Calculated properties

rev-vdW-DF2//r2SCAN+rVV10 predicts that 1-octanethiol adsorbed on amorphous HfO2 with 6.7 OH per nm² (2.39 nm² cell) (remark: not checked against measurements; one patch of a glass that a learned potential made) has an energy change on adsorption of the intact molecule (negative if bound) of -1.27 eV.
transition-state theory on HSE06-D3(BJ)//r2SCAN+rVV10 predicts that MoCl5 adsorbed on a full inhibitor layer of (dimethylamino)trimethylsilane (bound by SiMe3(NMe2) + H* → SiC3H9* + C2H7N; 2.7 per nm²) on amorphous MoO3 with 4.1 OH per nm² (a model of molybdenum's native oxide) (1.46 nm² cell, gas at 10 Pa) (remark: not checked against measurements; a surface atom is drawn up, over an unknown barrier; one patch of a glass that a learned potential made; with estimated vibrations) has a log10 of the equilibrium fractional coverage of the molecular (non-dissociated) precursor state at 400 °C, ignoring its reactions of -11.8.